DFT results

1. hafnia (HfO2) in Pca2_1, No. 29, (V_{O} + V_{O}) complex, charge state +1, total spin 1/2, O sites with CN = 3 (avg. O–Hf 2.10 Å) and CN = 4 (avg. 2.18 Å), point group ≈ C1: PBEsol on HSE06 geometries (remark: the electron may be partly the host's own) net spin on all the Hf atoms 0.68 electrons, net spin on all the O atoms 0.32 electrons